Computed values

Q: What does HSE06 hybrid DFT give for orthorhombic Cd2ZnSe3(110) (space group Cmc21) (12.3 Å film)?
A: The mean nearest-neighbor separation is 2.521 Å, the film thickness (nucleus to nucleus) is 11.63 Å and the shortest nearest-neighbor distance is 2.358 Å.

Task: estimate the r2SCAN+D3(BJ) result for a sheet of MnCoS2 (space group P-4m2) (3 layers).
Answer: mean nearest-neighbor separation 2.161 Å, thickness between the outermost atoms 12.53 Å and average interlayer distance d 5.039 Å

Q: What does DFT (PBEsol) give for trigonal SrIrCoO6(11-20) (space group P312) (7.6 Å film) (remark: doubtful)?
A: The mean nearest-neighbor separation is 1.865 Å, the film thickness (nucleus to nucleus) is 7.416 Å and the shortest nearest-neighbor distance is 1.660 Å.

Q: What does r2SCAN meta-GGA give for trigonal Ti3VAl2N2(11-20) (space group P3m1) (5.9 Å film)?
A: The mean nearest-neighbor separation is 2.137 Å, the film thickness (nucleus to nucleus) is 4.454 Å and the shortest nearest-neighbor distance is 1.885 Å.

Task: estimate the DFT (PBEsol) result for a (010) film of MgPdF4 (about 13 Å thick ({110} on the underlying tetragonal axes), with Br for the outermost F).
Answer: mean nearest-neighbor separation 2.077 Å, thickness between the outermost atoms 14.06 Å and nearest-neighbor distance between a substituted site and the rest of the film 2.602 Å

Task: estimate the HSE06 hybrid DFT result for orthorhombic ordered Cd0.5Zn0.5S(110) (space group Pmc21) (6.8 Å film).
Answer: mean nearest-neighbor separation 2.324 Å, film thickness (nucleus to nucleus) 4.965 Å and shortest nearest-neighbor distance 2.227 Å

Task: estimate the r2SCAN meta-GGA result for orthorhombic MgRhIn2(001) (space group Cmcm) (8.4 Å film).
Answer: mean nearest-neighbor separation 2.697 Å, film thickness (nucleus to nucleus) 7.266 Å and shortest nearest-neighbor distance 2.621 Å

Task: estimate the r2SCAN meta-GGA result for the (010) surface of Ca2Cu2Si (space group C2/c) (11.0 Å film).
Answer: mean nearest-neighbor separation 2.592 Å, film thickness (nucleus to nucleus) 9.873 Å and shortest nearest-neighbor distance 2.290 Å

Q: What does r2SCAN meta-GGA give for the (110) surface of PtGaAl4 (space group I41/amd) (10.5 Å film)?
A: The mean nearest-neighbor separation is 2.525 Å, the film thickness (nucleus to nucleus) is 8.901 Å and the shortest nearest-neighbor distance is 2.456 Å.

Q: What does r2SCAN meta-GGA give for monoclinic Ta3Mo(010) (space group P21/m) (4.6 Å film)?
A: The mean nearest-neighbor separation is 2.606 Å, the film thickness (nucleus to nucleus) is 2.251 Å and the shortest nearest-neighbor distance is 2.575 Å.

Task: estimate the DFT (PBEsol) result for monoclinic SrRuPb2O6(001) (space group P21/c) (16.6 Å film).
Answer: mean nearest-neighbor separation 2.044 Å, film thickness (nucleus to nucleus) 16.01 Å and shortest nearest-neighbor distance 1.792 Å

Q: What does r2SCAN meta-GGA give for tetragonal ordered Ta0.5Nb0.5Mo(110) (space group P4/mmm) (6.8 Å film)?
A: The mean nearest-neighbor separation is 2.748 Å, the film thickness (nucleus to nucleus) is 4.494 Å and the shortest nearest-neighbor distance is 2.734 Å.

Q: What does r2SCAN meta-GGA give for rhombohedral LaCrAs2(11-20) (space group R-3m) (4.0 Å film)?
A: The mean nearest-neighbor separation is 2.568 Å, the film thickness (nucleus to nucleus) is 2.248 Å and the shortest nearest-neighbor distance is 2.455 Å.

Task: estimate the r2SCAN meta-GGA result for hexagonal ordered Mg2IrGe0.5Si0.5(11-20) (space group P-6m2) (4.2 Å film).
Answer: mean nearest-neighbor separation 2.549 Å, film thickness (nucleus to nucleus) 2.518 Å and shortest nearest-neighbor distance 2.252 Å

Task: estimate the r2SCAN meta-GGA result for the (100) surface of Pt2Cu (space group Cmcm) (5.6 Å film).
Answer: mean nearest-neighbor separation 2.611 Å, film thickness (nucleus to nucleus) 3.771 Å and shortest nearest-neighbor distance 2.594 Å

Q: What does r2SCAN meta-GGA give for hexagonal Hf6ZrTi2(10-10) (space group P6/mmm) (8.4 Å film)?
A: The mean nearest-neighbor separation is 2.802 Å, the film thickness (nucleus to nucleus) is 7.338 Å and the shortest nearest-neighbor distance is 2.452 Å.

Q: What does r2SCAN meta-GGA give for tetragonal Au5Cu3(110) (space group P4/mmm) (8.0 Å film)?
A: The mean nearest-neighbor separation is 2.640 Å, the film thickness (nucleus to nucleus) is 6.133 Å and the shortest nearest-neighbor distance is 2.615 Å.

Task: estimate the r2SCAN meta-GGA result for tetragonal NbRu5Al4(110) (space group P4/mmm) (8.6 Å film).
Answer: mean nearest-neighbor separation 2.565 Å, film thickness (nucleus to nucleus) 6.749 Å and shortest nearest-neighbor distance 2.526 Å

Task: estimate the r2SCAN meta-GGA result for the (001) surface of IrNiO4 (space group P2/c) (7.5 Å film).
Answer: mean nearest-neighbor separation 1.872 Å, film thickness (nucleus to nucleus) 6.589 Å and shortest nearest-neighbor distance 1.812 Å

Q: What does r2SCAN meta-GGA give for orthorhombic Cu2GeS3(010) (space group Imm2) (16.5 Å film)?
A: The mean nearest-neighbor separation is 2.220 Å, the film thickness (nucleus to nucleus) is 14.93 Å and the shortest nearest-neighbor distance is 2.185 Å.

Task: estimate the r2SCAN meta-GGA result for hexagonal CoWP2(11-20) (space group P63/mmc) (8.2 Å film).
Answer: mean nearest-neighbor separation 2.237 Å, film thickness (nucleus to nucleus) 6.953 Å and shortest nearest-neighbor distance 2.107 Å

Task: estimate the r2SCAN meta-GGA result for the (110) surface of SrZrPd2 (space group P4/mmm) (9.6 Å film).
Answer: mean nearest-neighbor separation 2.817 Å, film thickness (nucleus to nucleus) 8.315 Å and shortest nearest-neighbor distance 2.654 Å

Task: estimate the DFT (PBEsol) result for hexagonal Ag5Se(10-10) (space group P-62m) (4.4 Å film).
Answer: mean nearest-neighbor separation 2.772 Å, film thickness (nucleus to nucleus) 2.768 Å and shortest nearest-neighbor distance 2.765 Å

Task: estimate the r2SCAN meta-GGA result for cubic NbMo(110) (space group Pm-3m) (6.8 Å film).
Answer: mean nearest-neighbor separation 2.749 Å, film thickness (nucleus to nucleus) 4.472 Å and shortest nearest-neighbor distance 2.742 Å